formula & space group & case & method & remark & result \\
\hline
BBB on CsCl-type RuSi(110) terminated by both Ru and Si & - & - & optB88-vdW//rev-vdW-DF2 & the same calculation in rev-vdW-DF2 missed its lab check; the surface itself rearranges & E_form using BH3 gas and H2 gas as references -1.29 eV \\
gas-phase dissociative ionization e⁻ + MoF5(SMe) → MoF4(SMe) + F⁺ + 2 e⁻ & - & - & ωB97M-V//ωB97X-D3(BJ) & not checked against measurements & Eth (thermochemical, 0 K) 20.32 eV \\
organosilicate glass (SiCOH) with CH3/Si = 2/3 (Si27C18O45H54 model) & - & reaction Si-O + HBr → Si-Br + H-O of one molecule with one Si-O bond, one typical bond, r = 1.61 Å, θ(Si–O–Si) = 145°, nearest neighbors of attacked Si: 4 O, of leaving O: 2 Si & r2SCAN+rVV10 & the glass is a bond-switching model & ΔE_ZPE (free gas + empty glass → pre-reactive complex) 0.04 eV; zero-point contribution to the energy of reaction (referenced to the isolated molecule and pristine glass) 0.14 eV \\
Rh(111) (clean surface) & - & Ti atom (bonded to 4 F, and to Rh of the surface) of intact adsorbed TiF4, 1.01 nm⁻² coverage & r2SCAN+rVV10 & - & minimum Ti–F bond length 1.76 Å; largest bond length d(Ti–F) 1.92 Å; titanium–rhodium bond distance to the surface 2.40 Å; vertical position with respect to the top non-H surface atom prior to adsorption 2.2 Å \\
ZrO2:(Gd,F) in the polar Pca2₁ phase, 3.12% cation-site Gd and 1.56% anion-site F & - & zero stress, one Zr31GdO63F special quasirandom structure (SQS) & r2SCAN+rVV10 & - & Born effective charge Z* of Gd (average) 4.06 e; Born effective charge Z* of Zr (average) 5.36 e; Born effective charge Z* of O (average) -2.68 e; Born effective charge Z* of F (average) -1.57 e \\
transition structure for gas-phase silyl-group transfer between SiCl4 and Si2H6 to form SiH3SiCl3 and SiH3Cl & - & on the singlet surface & ωB97X-D3(BJ) & - & magnitude of the imaginary vibrational frequency 277 cm^-1; length of the additional Si–Si bond between the two reactants 2.81 Å; silicon–silicon Mayer bond order for the additional bond joining the two reactants 0.29; sum of Hirshfeld charges on the atoms of the first reactant -0.16 e \\
transition state in the aqueous cleavage of the Ge-H bond of GeH(SiH3)2-H (a cluster model of SiGe) by OH⁻ & - & 3 further explicit waters, etchant at 1 mol/L, direct path with no adduct; at this point: Ge-O forms, Ge-H breaks and H transfer & B3LYP-D4/C-PCM & - & Ge–H_LG distance (LG: leaving group) 2.223 Å; magnitude of the imaginary vibrational frequency 1166 cm^-1; length of the partially formed Ge-O bond 1.903 Å; angle between the incoming and leaving groups at the reaction center 179 degrees \\
a-SiO2 with an OH site density of 4.1 sites/nm² & - & reaction Mo(CO)6 → Mo(CO)5* + CO at a full inhibitor layer of 2,2,6,6-tetramethyl-3,5-heptanedione (enol) (bound by Hthd + OH* → C11H19O2* + H2O; 1.4 per nm²), cell footprint 1.45 nm² & optB88-vdW//r2SCAN+rVV10 & not checked against measurements; one patch of a glass that a learned potential made; the reference layer relaxed to a lower form; the separated products may be too high; the slab has a lower form & reaction energy from the separated reactants to the separated products 0.77 eV \\
P4mm BaTiO3(001) ferroelectric capacitor with SrO-terminated SrRuO3(001) top and bottom electrodes in short circuit & - & single-domain TiO2-terminated slab at -1% biaxial misfit strain, 17 cation layers thick, cubic perovskite SrRuO3 constrained to the slab's in-plane lattice, abrupt contacts & LDA on r2SCAN+rVV10 geometries & not checked against measurements; sensitive to spin; a band edge is near the Fermi level in r2SCAN+rVV10, so carriers may spill into the film & out-of-plane E-field in the film (negative if depolarizing) -2.7 MV/cm \\
NH2/NH-terminated amorphous Si3N4 (4.3 NH2/nm², 4.3 NH/nm²) & - & bis(ethylcyclopentadienyl)ruthenium adsorbed on a full inhibitor layer of methanesulfonic acid (bound by MeSO3H + NH2* → CH3SO3* + NH3; 3.4 per nm²), less one molecule per cell,, 1.16 nm² supercell, gas pressure 10 Pa & transition-state theory on HSE06-D3(BJ)//r2SCAN+rVV10 & not checked against measurements; one patch of a glass that a learned potential made; the slab has a lower form; with estimated vibrations & log₁₀ of the equilibrium fractional surface coverage of the undissociated molecule at 250 °C, reactions excluded -5.7 \\
Si(100)(2×1)-F, one F atop each dimer atom & - & etch step (*Si)GeF3 + *Si-F → *Si + *Si + GeF4(g) (GeF4 leaving, with a neighbour's F; once the site has reacted with 2 F2; Ge in place of the reacting Si atom), simulation cell with a 1.18 nm² cross-section parallel to the surface & HSE06-D3(BJ)//r2SCAN+rVV10 with a ωB97M-V cluster correction & r2SCAN+rVV10 missed its lab check on desorption & reaction energy including product desorption 2.64 eV; ΔE_des of the gaseous product 0.44 eV \\
MgO & - & O-site P (P_O), N↑ − N↓ equivalent to 1 μB at q = +4 and 0 μB at q = +3 & HISS & it has rearranged away from the named sites; one charge is never the lowest (negative U); an unsure charge correction; such barriers missed their lab check, and real ones can be far lower & classical barrier to hole trapping by the defect in charge state +3, from configuration-coordinate curves 0.06 eV; Marcus-theory energy barrier to hole capture, initial charge +3 0.04 eV \\
one He atom on free-standing pristine monolayer h-BN & - & - & transition-state theory on r2SCAN+rVV10 & not checked against measurements; rough, by a factor of ten or more; no tunnelling & base-10 logarithm of the membrane-crossing rate per opening in s⁻¹ from the gas phase at 1 bar and 25 °C -151.5; log10 of the pre-exponential factor in s⁻¹ for permeation per pore from the gas at 1 bar and 25 °C 3.7; base-10 logarithm of the membrane-crossing rate per opening in s⁻¹ from the gas phase at 1 bar and 400 °C -63.5; log10 of the pre-exponential factor in s⁻¹ for permeation per pore from the gas at 1 bar and 400 °C 5.2 \\
a-TiO2 with an OH site density of 4.1 sites/nm² & - & HfCl4 adsorbed on a full inhibitor layer of trimethoxy(propyl)silane (bound by Si(nPr)(OMe)3 + H* → SiC5H13O2* + CH4O; 2.0 per nm²), less one molecule per cell,, cell footprint 1.46 nm² & ωB97M-V//r2SCAN+rVV10 & not checked against measurements; one patch of a glass that a learned potential made & ΔE_ads for the molecularly adsorbed state (negative = stable) -2.00 eV \\
aqueous cleavage of the Ge-O bond of Ge(GeH3)3-OH (a cluster model of germanium) by HF2⁻ & - & 3 additional explicit water molecules, 1 M etchant, associative mechanism & r2SCAN-D4/SMD//B3LYP-D4 & this method missed its lab check & ΔG(separated reactants → reactant complex) at 25 °C 13.6 kJ/mol; free energy of TS1 with respect to the isolated reactants at 25 °C (Ge–F formation with 2 H transfers) 46.7 kJ/mol; free energy of intermediate 1 (adduct) at 25 °C with respect to the separated reactants 25.4 kJ/mol; ΔG‡(TS2, H transfer) measured from the separated reactants at 25 °C 42.5 kJ/mol; ΔG of the second intermediate vs. separated reactants (adduct, 25 °C) 39.2 kJ/mol; relative Gibbs energy of transition state 3 (Ge-O cleavage and 2 H transfers, separated reactants = 0, 25 °C) 46.2 kJ/mol \\
baddeleyite-type HfO2 & - & Hf-site Sn (Sn_Hf), lowest-energy structure taken separately for each charge & HSEsol & the supercell may bias an open shell's anisotropy; not checked against measurements & strain derivative of the defect formation energy, dE_f/dε, for biaxial tension in the (001) plane, q = +1, EF at the VBM 4 meV/%; dE_f/dε (uniaxial stress ∥ [100], tensile ε > 0, q = +1, EF = E_VBM) 10 meV/% \\
amorphous Si2N2O & - & one triplet O2 molecule, at one cell's lowest site, centred 2.31 Å from the nearest atom of the undisturbed glass, closest contact O to O 2.48 Å & rev-vdW-DF2 on r2SCAN+rVV10 geometries & not checked against measurements; a learned potential made the glass; the search can miss sites where the gas takes an electron or reacts & solution energy (relative to the free gas, negative if bound) 0.65 eV \\
TaN & #187 & bound He–vacancy pair, with the vacancy on the N site, & RPBE on rescaled r2SCAN geometries & not checked against measurements & common logarithm of the vacancy content per matrix atom that puts half of the He in He–vacancy complexes at 100 °C -21.2; common logarithm of the vacancy content per matrix atom that puts half of the He in He–vacancy complexes at 400 °C -12.3; common logarithm of the vacancy content per matrix atom that puts half of the He in He–vacancy complexes at 800 °C -8.3 \\
ScAl7N8 & Cm & interstitial Zn, an ordered alloy & DFT-HSE06 & - & nearest-neighbour Zn–N distance, charge state +2 1.93 Å; nearest-neighbour Zn–N distance, charge state 0 1.88 Å; nearest-neighbour Zn–N distance, charge state -1 1.83 Å; nearest-neighbour Zn–N distance, charge state -2 1.86 Å \\
amorphous InGaZnO4 generated with a cooling rate of 3 K/ps & - & Ga atom (bonded to 5 O; 3.33 Å from the defect) at an O vacancy holding one H (charge +1; as H on metal; the missing O was bonded to 2 In, 1 Ga and 1 Zn; nearest metals Ga at 1.6 Å, Zn at 2.0 Å, In at 2.2 Å, In at 2.6 Å and Zn at 3.3 Å) & HSE06 on r2SCAN geometries & such values missed their lab check; a learned potential made the glass & ⁷¹Ga C_Q 12.8 MHz \\
NH2⁻ + MgI fragmentation channel in DEA to gaseous MgI(NH2) & - & - & r2SCAN-D4//ωB97X-D3(BJ) & not checked against measurements & Eth (thermochemical, 0 K) 2.75 eV \\
*CHC(CH)O → *CHC(C)O + *H over Ru(10-15) & - & - & r2SCAN+rVV10//rev-vdW-DF2 & the same calculation in rev-vdW-DF2 missed its lab check & activation barrier relative to the adsorbed reactant 0.36 eV \\
C2H6* → 2 CH3* on Al-terminated RuAl(100) & - & - & harmonic transition-state theory on r2SCAN+rVV10//rev-vdW-DF2 & the same calculation in rev-vdW-DF2 missed its lab check on barriers & 200 °C forward rate constant, log10(k/s⁻¹) -12.7; 300 °C forward rate constant, log10(k/s⁻¹) -8.2; 400 °C forward rate constant, log10(k/s⁻¹) -5.0; log10 of the backward rate constant in site⁻¹ s⁻¹ at 300 °C and unit coverages -10.1; log10 of the reactive sticking probability at 300 °C -20.2 \\
gas-phase reaction WO2Cl2 → WOCl2 + O & - & - & a collision-limit estimate on ωB97M(2)//PBE0-D3(BJ) with Lindemann falloff & not checked against measurements; a ground state's spin is unsure & upper-limit log10 k (k in s⁻¹) at 300 °C with 100 Pa of N2 as bath gas -45.2 \\